Simulation summary

Ca4O9Ta2 [P63/m] by optPBE-vdW => hole effective mass (harmonic mean over directions) 2.894 m₀
Cr5W3 [P4/mmm] by MACE-MPA-0 (machine-learned potential) => atomic volume 13 Å³/atom
Cd4PbSe5 [Imm2] by LMBJ => me* 0.59 m₀
Au2CuZn [P4/mmm] by SOGGA (remark: doubtful) => average vF 11.45 10⁵ m/s
Hf6In2Mo3Tl [Cmmm] by GGA-PBEsol => bulk modulus B0 134 GPa
Cs2S2Te [Cmc21] by HSE06 => formation energy -0.9 eV per atom
SrAl2S4 [I422], +0.8% biaxial strain in the (110) plane by PBEsol+D3(BJ) => elastic strain energy 0.963 meV/atom, average in-plane stress (σxx + σyy)/2 (tensile > 0) 0.854 GPa
Pd3Si3Ti2Zr [P3m1] by LDA (remark: doubtful: it includes the strain energy of another functional's geometry) => formation energy -0.7 eV per atom